First-principles data

Compound	Symmetry	Functional	Result
La1 Mg1 Na1 O6 Te1	P21	HSE	computed band gap 4.74 eV
Nb1 O2 Rb1	P63/mmc	r²SCAN	bulk modulus 148 GPa
Hf15 N28 Y12	R3m	r²SCAN	volume 12.9 Å³/atom
Hf3HgB4Bi	P3m1	r²SCAN	mean surface energy of the equilibrium shape 0.50 J/m²; share of the equilibrium shape on its main form of face 80 %; flatness of the equilibrium shape 7.21; elongation of the equilibrium shape 1; sphericity of the equilibrium shape 0.51; formation energy of a 5 nm particle -0.579 eV per atom